Calculated properties

optB88-vdW//r²SCAN+rVV10 predicts that the reaction [C4H9S]* + AlH3(NMe3) → H* + [C4H9S]AlH2(NMe3) (AlH3(NMe3) = trihydrido(trimethylamine)aluminium) at a full inhibitor layer of butanethiol (bound by BuSH → C4H9S* + ½ H2; 5.6 per nm²) on clean TiN (100) facet (1.78 nm² cell) (remark: not checked against measurements; other bonds change too; the reference layer relaxed to a lower form) has a reaction energy (from the separated reactants to the adsorbed products) of 0.91 eV and a reaction energy (from the separated reactants to the separated products) of 1.01 eV.

optB88-vdW//r²SCAN+rVV10 predicts that the reaction HfCl4 → HfCl3* + Cl* at a full inhibitor layer of (dimethylamino)trimethylsilane (bound by SiMe3(NMe2) → SiC5H14N* + ½ H2; 2.2 per nm²) on bare Ru(10-10) (0.92 nm² cell) (remark: not checked against measurements; its electronic state is in doubt; r2SCAN+rVV10's magnetism here may be an artefact) has a reaction energy (from the separated reactants to the adsorbed products) of -1.87 eV.

rev-vdW-DF2//r²SCAN+rVV10 gives the reaction MoOF4 → MoF4* + O* at a full inhibitor layer of butanethiol (bound by BuSH → C4H9S* + ½ H2; 6.1 per nm²), less one molecule per cell, on clean W(110) (1.48 nm² cell) (remark: not checked against measurements; the reference layer relaxed to a lower form) a reaction energy (from the separated reactants to the adsorbed products) of -3.25 eV.

r²SCAN+rVV10 predicts that the reaction Si-H* + RuCp2 → Si-Ru(C5H5)* + CpH (RuCp2 = bis(cyclopentadienyl)ruthenium) on β-Si3N4(0001) with 6.0 Si-H and 6.0 NH per nm² (1.50 nm² cell) (remark: not checked against measurements) has a reaction energy (from the separated reactants to the adsorbed products) of 1.52 eV, a reaction energy (from the separated reactants to the separated products) of 2.04 eV and a desorption energy of the gaseous product of 0.52 eV.

rev-vdW-DF2//r²SCAN+rVV10 predicts that the reaction O-H* + Mo(PhEt)2 → O-Mo(PhEt)(PhEt·H)* (Mo(PhEt)2 = bis(ethylbenzene)molybdenum) on a-HfO₂ with an OH site density of 6.7 sites/nm² (1.19 nm² cell) (remark: not checked against measurements; one patch of a glass that a learned potential made) has a reaction energy (from the separated reactants to the adsorbed products) of -0.73 eV.

rev-vdW-DF2//r²SCAN+rVV10 predicts that the reaction Ge-H* + HfCl4 → Ge-Cl* + HfHCl3 on Ge(100)-(2×1), with one H on each dimer atom (1.28 nm² cell) (remark: not checked against measurements) has a reaction energy (from the separated reactants to the adsorbed products) of 0.55 eV, a reaction energy (from the separated reactants to the separated products) of 1.23 eV and a desorption energy of the gaseous product of 0.68 eV.

optB88-vdW//r²SCAN+rVV10 predicts that the reaction C6H6O3P* + H* → PhPO3H2 at a full inhibitor layer of phenylphosphonic acid (bound by PhPO3H2 + OH* → PC6H6O3* + H2O; 3.4 per nm²) on a-SiO₂ with an OH site density of 4.1 sites/nm² (1.45 nm² cell) (remark: r2SCAN+rVV10 missed its lab check on layers' densities and losses; one patch of a glass that a learned potential made; the slab has a lower form) has a reaction energy (to the adsorbed products) of 2.00 eV, a reaction energy (to the separated products) of 3.65 eV and a desorption energy of the gaseous product of 1.64 eV.

optB88-vdW//r²SCAN+rVV10 predicts that the reaction AlMe2(OiPr) → C5H12AlO* + H* (by C-H scission; AlMe2(OiPr) = isopropoxodimethylaluminium) on disordered RuO2 layer on Ru(0001), with 3.8 OH per nm² (a model of ruthenium's native oxide) (1.57 nm² cell) (remark: not checked against measurements; a structure isn't fully relaxed; its electronic state is in doubt; one patch of a glass that a learned potential made; other bonds change too; the reference surface relaxed to a lower form) has a reaction energy (from the separated reactants to the adsorbed products) of -2.38 eV.

rev-vdW-DF2//r²SCAN+rVV10 predicts that the reaction Mo(C6H6)2 → C12H11Mo* + H* (by C-H scission, on the surface's metal atoms) on bare cubic TaN(100), distorted (1.54 nm² cell) (remark: not checked against measurements; a structure isn't fully relaxed; its electronic state is in doubt; the ideal slab's distortion is peculiar to this cell) has a reaction energy (from the separated reactants to the adsorbed products, with the surface annealed) of -2.55 eV.

r²SCAN+rVV10 predicts that the reaction MoO2Cl2 → MoOCl2* + O* at a full inhibitor layer of butanethiol (bound by BuSH → C4H9S* + ½ H2; 5.0 per nm²), less one molecule per cell, on Mo(110) surface covered by half a monolayer of oxygen on triply coordinated sites in a (2×1) pattern (1.82 nm² cell) (remark: not checked against measurements; the inhibitors move aside, over an unknown barrier; the reference layer relaxed to a lower form) has a reaction energy (from the separated reactants to the adsorbed products) of -1.69 eV.

r²SCAN+rVV10 gives the reaction MoCl5 → MoCl4* + Cl* at a full inhibitor layer of trimethoxy(propyl)silane (bound by Si(nPr)(OMe)3 + H* → SiC5H13O2* + CH4O; 1.6 per nm²), less one molecule per cell, on a-Ta₂O₅ with an OH site density of 4.7 sites/nm² (1.27 nm² cell) (remark: not checked against measurements; in the adsorbed product the ligand only bridges to the surface; one patch of a glass that a learned potential made; the slab has a lower form) a reaction energy (from the separated reactants to the adsorbed products) of -1.40 eV.

rev-vdW-DF2//r²SCAN+rVV10 gives the reaction MoOCl4 → MoCl4* + O* on H-terminated Si₀.₅Ge₀.₅(100)-(2×1) (one H per dimer atom) (1.22 nm² cell) (remark: not checked against measurements; one random arrangement of the alloy; other bonds change too) a reaction energy (from the separated reactants to the adsorbed products, with the surface annealed) of -0.97 eV.